DFT results

When the initial uptake of MoO2Br2 with no inhibitor on bare C54-TiSi2(001) surface relative to amorphous SiO2 (OH density 4.1 nm⁻²) (P_prec = 10 Pa) is calculated with transition-state theory on optB88-vdW//r2SCAN+rVV10 (no better than guessing on published processes) (remark: r2SCAN+rVV10 missed its lab check on sticking probabilities; first steps on ideal surfaces, not a film's selectivity; one patch of a glass that a learned potential made; the limits are for a further step that takes 1 s or no time; the slab has a lower form; this approach missed its lab check on selectivity; uptake on TiSi2(001) may be too high), the lower limit of log10 of the uptake rate on TiSi2(001) over that on SiO2 (250 °C) is 2.3, the lower limit of log10 of the uptake rate on TiSi2(001) over that on SiO2 (400 °C) is 2.9, the lower limit of log10 of the uptake rate on TiSi2(001) over that on SiO2 (550 °C) is 3.2, the upper limit of log10 of the uptake rate on TiSi2(001) over that on SiO2 (250 °C) is 5.2, the upper limit of log10 of the uptake rate on TiSi2(001) over that on SiO2 (400 °C) is 5.1 and the upper limit of log10 of the uptake rate on TiSi2(001) over that on SiO2 (550 °C) is 5.1.